Simulation summary

[LAK] tetragonal Al1 Pd2 Zn1 (No. 123), in the Pd₂AuAl lattice: average DOS within approximately ±0.2 eV of the Fermi level = 0.401 states/eV per atom, average electron speed at the Fermi level = 7.203 10⁵ m/s
[MS-PBEl] tetragonal Li2 Sc3 Zn1 (No. 123): average DOS within approximately ±0.2 eV of the Fermi level = 1.119 states/eV per atom
[DFT-PBEsol] monoclinic N1 P1 S2 Y4 (No. 10): average DOS within approximately ±0.2 eV of the Fermi level = 0.295 states/eV per atom, G_VRH = 72.12 GPa, modulus of elasticity (Hill average) = 177.0 GPa, Poisson's ratio (Voigt–Reuss–Hill average) = 0.227, longitudinal wave speed cL in a polycrystal = 6.392 km/s, transverse wave speed cT in a polycrystalline solid = 3.798 km/s
[optPBE-vdW] tetragonal Al1 Ge1 Mn2 (No. 107) (remark: doubtful: the average over energy may be far from the value at the Fermi level itself, and can even change the other way): average DOS within approximately ±0.2 eV of the Fermi level = 0.693 states/eV per atom
[HISS] rhombohedral N1 Sn1 Ti2 (No. 166): average DOS within approximately ±0.2 eV of the Fermi level = 0.449 states/eV per atom, average electron speed at the Fermi level = 5.644 10⁵ m/s
[optB86b-vdW] Hf3SSe2Te3 (P3m1), -3% biaxial strain in the (0001) plane: average DOS within approximately ±0.2 eV of the Fermi level = 0.270 states/eV per atom
[v2-sregTM] Zr2C (R-3m): average DOS within approximately ±0.2 eV of the Fermi level = 0.559 states/eV per atom, average electron speed at the Fermi level = 3.797 10⁵ m/s
[DFT-r2SCAN] trigonal Al2 As1 Ga2 N3 (No. 156), +3% equibiaxial strain in (0001): average DOS within approximately ±0.2 eV of the Fermi level = 0.076 states/eV per atom, strain energy = 18.36 meV/atom, half-trace of the in-plane stress tensor (compression negative) = 7.392 GPa
[MS2] hexagonal Ge1 Pd1 Zr1 (No. 186): average DOS within approximately ±0.2 eV of the Fermi level = 0.286 states/eV per atom
[SCAN+rVV10] trigonal Ga1 In1 P1 Sb1 (No. 156): average DOS within approximately ±0.2 eV of the Fermi level = 0.145 states/eV per atom
[rMS-RPBEl] rhombohedral Mg2 Pb3 (No. 166), sheared by +2.4% between the [0001] and [112̄0] axes: average DOS within approximately ±0.2 eV of the Fermi level = 0.481 states/eV per atom
[DFT-PBEsol] orthorhombic Fe1 Mn2 Ni1 (No. 25), at a pressure of 6 GPa: average DOS within approximately ±0.2 eV of the Fermi level = 1.125 states/eV per atom, average electron speed at the Fermi level = 2.246 10⁵ m/s